DFT results

We ran PBEsol on HSE06 geometries on the H–vacancy complex (Hᵢ–V_B) in hexagonal BN (at the measured lattice, charge -1, spin 1/2, about C2v symmetry, nucleus: B with 3 N at 1.41 to 1.48 Å, 1.41 Å from the atom with the most spin, mean of 2 alike) and found that its isotropic hyperfine parameter a for ¹¹B is 10.0 MHz, its dipolar hyperfine coupling T of ¹¹B (A∥ = a_iso + 2T) is 4.89 MHz, its ¹¹B quadrupolar coupling constant C_Q is 3.19 MHz and its Voronoi atomic spin population ρ is 0.016 electrons.